Calculated properties

GaInS2 in R3m, #160 by DFT (PBEsol) (remark: doubtful: it relaxed to a cell whose proportions differ from the given one's by over 8%) → elastic stiffness coefficient c44 27.36 GPa, ν_VRH 0.290, longitudinal wave speed c_L in a polycrystal 4.314 km s⁻¹, transverse acoustic velocity v_T in polycrystalline form 2.344 km s⁻¹, Debye temperature from elastic constants 287.2 K
YLu3O8 in Cm by r2SCAN meta-GGA (remark: doubtful) → hole conductivity effective mass (directional harmonic mean) 2.091 m_0
Co4Ni4AsP3 in I4mm, #107 by DFT (PBEsol) (remark: without LO-TO splitting) → ω_max(Γ) 475 cm-1
Mn2Co3Al in Cmmm, #65 by rev-vdW-DF2 → DOS within ~0.2 eV of E_F 0.477 states/eV per atom, spin polarisation of the electronic states near the Fermi level 84.35 %, largest local spin magnetic moment μ_spin 2.673 μ_B